DFT results

Li24FeNb7O32 (R3m) by HSEsol -> E_form -2.45 eV per atom
YInS3 (P21/m) by DFT-r2SCAN -> E_form -1.54 eV per atom
double perovskite Sr2ErTaO6 by DFT-r2SCAN -> E_form -3.50 eV per atom
Ni3RhGa4 (R3) by DFT-r2SCAN -> E_form -0.45 eV per atom
Y3Ni6Cu2 (Im-3m) by DFT-r2SCAN -> E_form -0.32 eV per atom
TlHPO3 (P21/c) by DFT-HSE06 -> E_form -1.57 eV per atom
Nd5Te6 (C2/m) by DFT-r2SCAN -> E_form -1.74 eV per atom
In(SH)S (Pmn21) by r²SCAN+rVV10 -> E_form -0.49 eV per atom
GdCrTeO6 (P-31c) by DFT-r2SCAN -> E_form -2.32 eV per atom
In2SnTe (Cmcm) by r²SCAN+rVV10 -> E_form -0.11 eV per atom
Nb2VC2 (R-3m) by DFT-r2SCAN -> E_form -0.56 eV per atom
BaCuP (P63/mmc) by DFT-HSE06 -> E_form -0.88 eV per atom
Mg2HfIn3 (P4/mmm) by DFT-r2SCAN -> E_form -0.14 eV per atom
LiIn7Te4Se16 (I-4) by r²SCAN+rVV10 -> E_form -0.46 eV per atom
LaNiSi3 (I4mm) by DFT-r2SCAN -> E_form -0.67 eV per atom
Ag2HgGeTe3S (P1) by r²SCAN+rVV10 -> E_form -0.13 eV per atom
Mg7Zn16PbAs16 (C2/m) by B3LYP -> E_form -0.39 eV per atom
Ag2PbTe3 (Imm2) by r²SCAN+rVV10 -> E_form -0.06 eV per atom
Ti35Ta (P-6m2), no spin by DFT-r2SCAN -> E_form 0.03 eV per atom
RbFe2P2 (I4/mmm) by revTPSS -> E_form -0.43 eV per atom
Hg2Sn3Se8 (C2/m) by r²SCAN+rVV10 -> E_form -0.35 eV per atom
α-GaAsO4 by DFT-r2SCAN -> E_form -1.63 eV per atom; vs observed: formation enthalpy -240.6 kcal/mol (298 K)
Mg3TiIn8Sn4As16 (I-4m2) by r²SCAN+rVV10 -> E_form -0.35 eV per atom
InSn2Sb (I-42d) by r²SCAN+rVV10 -> E_form 0.01 eV per atom